Computed values

At the r²SCAN+rVV10 level, Pd$_{37}$Se$_6$ (Amm2) shows an enthalpy of formation of -0.08 eV/atom. According to r2SCAN, Zr$_{12}$Sn$_3$TcO$_{32}$ (Fmm2) has an enthalpy of formation of -3.20 eV/atom. According to r2SCAN, Mo$_4$GaB$_4$ (Immm) has an enthalpy of formation of -0.42 eV/atom. According to r²SCAN+rVV10, Mg8SbTe6I (Pmn21) has an enthalpy of formation of -0.93 eV/atom. According to r2SCAN, Ag2CuPO4 (P1) has an enthalpy of formation of -1.25 eV/atom. At the r2SCAN level, K$_2$HgO$_2$ (I4/mmm) shows an enthalpy of formation of -1.20 eV/atom. At the r2SCAN level, Zr$_2$Si$_2$AsSe (P4/nmm) shows an enthalpy of formation of -1.02 eV/atom. At the HSE06 level, Pb$_2$HfSnO$_6$ (R3) shows an enthalpy of formation of -1.98 eV/atom. According to r²SCAN+U, FeSi$_5$O$_{12}$ (P2) has an enthalpy of formation of -2.73 eV/atom. According to r²SCAN+rVV10, Ba2Pt (R-3m) has an enthalpy of formation of -0.67 eV/atom. According to r2SCAN, NdNiAl (P-62m) has an enthalpy of formation of -0.51 eV/atom. According to r2SCAN, InGa3N4 (Pmc21) has an enthalpy of formation of -0.47 eV/atom. According to r2SCAN, ScNb$_3$C$_3$ (Pm-3m) has an enthalpy of formation of -0.50 eV/atom. At the r²SCAN+rVV10 level, Ag3VS4 (P-43m) shows an enthalpy of formation of -0.44 eV/atom. At the r2SCAN level, Ga$_7$Se$_{10}$ (R32) shows an enthalpy of formation of -0.70 eV/atom. According to r²SCAN+U, NiGeO$_3$ (R-3) has an enthalpy of formation of -1.66 eV/atom. At the r2SCAN level, Nb10Ge7 (P-31m) shows an enthalpy of formation of -0.52 eV/atom. According to r²SCAN+rVV10, ZnGaSbTe (Pmm2) has an enthalpy of formation of -0.35 eV/atom. At the r2SCAN level, PrCuAl3 (I4mm) shows an enthalpy of formation of -0.51 eV/atom. At the r2SCAN level, NaCa$_6$GdF$_{16}$ (P-6m2) shows an enthalpy of formation of -3.98 eV/atom. According to r2SCAN, WCoB (C2/m) has an enthalpy of formation of -0.31 eV/atom. At the r2SCAN level, YCo$_3$Ga$_2$ (Cmmm) shows an enthalpy of formation of -0.33 eV/atom. According to r²SCAN+U, Ni5Ta3O12 (R-3) has an enthalpy of formation of -2.14 eV/atom. At the r²SCAN+rVV10 level, RhTa$_2$F$_{12}$·2H$_2$O (P-1) shows an enthalpy of formation of -2.53 eV/atom. According to r²SCAN+rVV10, Mo$_2$Si$_2$Te$_7$ (C2) has an enthalpy of formation of -0.19 eV/atom. At the r2SCAN level, BeSiAs$_2$ (Pmc2$_1$) shows an enthalpy of formation of -0.28 eV/atom. At the r²SCAN+rVV10 level, Sr$_3$LaAsTe$_2$Se (R3m) shows an enthalpy of formation of -2.03 eV/atom. At the r2SCAN level, Ti$_2$VN$_3$ (Immm) shows an enthalpy of formation of -1.73 eV/atom. At the r²SCAN+rVV10 level, Ba$_4$As$_2$Br (R-3m) shows an enthalpy of formation of -1.54 eV/atom. According to HSE06, ZrTe$_3$O$_8$ (Ia-3) has an enthalpy of formation of -1.63 eV/atom. At the r2SCAN level, CoGa5(BO3)6 (P-3) shows an enthalpy of formation of -2.26 eV/atom. According to r2SCAN, PdCu47Ge6 (P1) has an enthalpy of formation of 0.01 eV/atom.